First-principles data

Sr2IrGa (space group R3m) by vdW-DF-cx (remark: doubtful) -> ⟨vF⟩ 3.960 10⁵ m/s
Po1 Sc1 (space group P63/mmc, hexagonal) by SCAN (remark: doubtful) -> ⟨vF⟩ 2.514 10⁵ m/s
Bi1 Pb2 Sr1 (space group P4/mmm, tetragonal), biaxially strained by +0.8% in the (110) plane by LDA -> ⟨vF⟩ 6.299 10⁵ m/s, E_strained − E_unstrained 0.944 meV/atom, average in-plane stress (tensile positive) 0.684 GPa
Ge1 Mo1 O2 (space group C2/m, monoclinic) by r2SCAN -> ⟨vF⟩ 6.505 10⁵ m/s
Ag1 In1 Se2 (space group P3m1, trigonal) by r2SCAN+SOC (remark: doubtful) -> ⟨vF⟩ 2.621 10⁵ m/s
TiTe3 (space group P4/mmm) by SCAN (remark: doubtful) -> ⟨vF⟩ 8.298 10⁵ m/s
Pt1 Te1 (space group P42/mmc, tetragonal) by rev-vdW-DF2 (remark: doubtful) -> ⟨vF⟩ 3.326 10⁵ m/s
P1 Pb1 (space group P-3m1, trigonal) by LAK -> ⟨vF⟩ 7.663 10⁵ m/s
HfTiMoAu (space group P4mm) by r2SCAN -> ⟨vF⟩ 3.965 10⁵ m/s
Hf1 Ir1 Rh2 (space group P4/mmm, tetragonal) by r2SCAN -> ⟨vF⟩ 4.763 10⁵ m/s, orientationally averaged unscreened plasma frequency 6.195 eV, Drude plasma frequency for light polarized in the basal plane 5.992 eV, ωp ∥ c 6.583 eV, direction-averaged ρλ 7.713 10⁻¹⁶ Ω m², ρ0λ within the basal plane 8.226 10⁻¹⁶ Ω m²
Au1 Ta1 (space group P4/nmm, tetragonal) by PBEsol (remark: doubtful) -> ⟨vF⟩ 5.158 10⁵ m/s
Hf1 Ti2 Zn1 (space group P4/mmm, tetragonal) by PBEsol (remark: doubtful) -> ⟨vF⟩ 2.036 10⁵ m/s
Hf1 Ru2 Ti1 (space group P4/mmm, tetragonal) by HSE06 (remark: doubtful) -> ⟨vF⟩ 7.607 10⁵ m/s
In1 Sb2 Sn1 (space group Cmmm, orthorhombic), at the lattice parameters of AuSnSb2 by PBEsol (remark: doubtful) -> ⟨vF⟩ 9.254 10⁵ m/s
Ir3 Li1 (space group P4/mmm, tetragonal) by HSE06 -> ⟨vF⟩ 5.543 10⁵ m/s
α-VIr (space group Cmmm, orthorhombic) by revTPSS -> ⟨vF⟩ 2.868 10⁵ m/s